{"compound": "tetragonal ErOsSi", "space_group": "P4/nmm", "method": "DFT (r2SCAN)", "remark": "4f moments left out", "magnetic moment [Bohr magnetons per atom]": 0.0}